DFT results

Within r2SCAN+U, GaVO4 [No. 31] is found to have a magnetic moment per atom of 0.00 μB/atom. Within rev-vdW-DF2, CaGeBi [No. 63] is found to have a magnetic moment per atom of 0.00 μB/atom. Rb6Ni5O9(O2) [No. 2] was studied in r2SCAN+U (remark: the magnetic order is undecided), where its magnetic moment per atom equals 0.18 μB/atom. Within r2SCAN+rVV10, Ga2Ti2TaNbO12 [Cmm2] is found to have a magnetic moment per atom of 0.00 μB/atom.